{"compound": "La2TiIr4Ge3", "space_group": "P-4m2, no. 115", "system": "neutral interstitial Ir, 30-atom cell, chemical potentials of the pure elements", "method": "SCAN+rVV10", "remark": "doubtful: it includes the strain energy of another functional's geometry", "formation energy [eV]": 1.9}
{"compound": "Pt3Zn2", "space_group": "R-3m, no. 166", "system": "(10-11) slab, 7.3 Å thick", "method": "HSE06", "calculated band gap [eV]": 0.0}
{"compound": "TiAu2", "space_group": "I4/mmm, no. 139", "system": "substitutional Mg on the Ti site, dopant: Mg, 20%", "method": "r2SCAN+D3(BJ)-ATM", "electronic DOS in a window of about ±0.4 eV centered on the Fermi energy [states/eV per atom]": 0.467, "net spin magnetic moment per cell [μ_B]": 0.000, "maximum site-projected spin moment [μ_B]": 0.000}
{"compound": "TaMo8", "space_group": "I4/mmm, no. 139", "system": "(110) slab, 13.3 Å thick", "method": "r2SCAN+SOC", "electronic DOS in a window of about ±0.2 eV centered on the Fermi energy [states/eV per atom]": 0.707}
{"compound": "beta-W-type Nb3In", "system": "substitutional Hg on the In site, on 1 of 8 sublattice sites", "method": "r²SCAN", "ΔE_sub [eV]": 0.6}
{"compound": "Sc6Ru5Sn", "space_group": "Immm, no. 71", "system": "(001) slab, 6.8 Å thick", "method": "r²SCAN", "electronic DOS in a window of about ±0.2 eV centered on the Fermi energy [states/eV per atom]": 1.027}
{"compound": "YPd5Ga", "space_group": "P4/mmm, no. 123", "system": "substitutional Sn on the Ga site, on 1 of 4 sublattice sites", "method": "MS-B86bl", "remark": "doubtful: it includes the strain energy of another functional's geometry", "ΔE_sub [eV]": 0.0}
{"compound": "K2CN2", "space_group": "C2/m", "method": "HSE06", "ΔE_f [eV per atom]": -0.5}
{"compound": "Fe2Pt3", "space_group": "Fdd2, no. 43", "system": "(010) slab, 9.7 Å thick", "method": "GGA-PBEsol", "remark": "doubtful: the cells may differ in a second way, such as a distortion that only some of them made, so their differences needn't come from the stated change", "magnetization M [Bohr magnetons per atom]": 1.5}
{"compound": "FePt6Cu", "space_group": "P4/mmm, no. 123", "system": "substitutional Zn on the Fe site, on 1 of 4 sublattice sites", "method": "r2SCAN+rVV10", "electronic DOS in a window of about ±0.4 eV centered on the Fermi energy [states/eV per atom]": 0.762, "spin polarisation of the electronic states near the Fermi level [%]": -4.51, "net spin magnetic moment per cell [μ_B]": 13.84, "maximum site-projected spin moment [μ_B]": 3.554}
{"compound": "La3Rh18Ga2Si10", "space_group": "C2", "system": "far pair", "method": "rev-vdW-DF2", "electronic DOS in a window of about ±0.4 eV centered on the Fermi energy [states/eV per atom]": 0.390}
{"compound": "V2CGe", "space_group": "R3m, no. 160", "system": "neutral vacant C site, 28-atom cell, chemical potentials of the pure elements", "method": "r2SCAN+rVV10", "remark": "doubtful: it includes the strain energy of another functional's geometry", "formation energy [eV]": 2.0}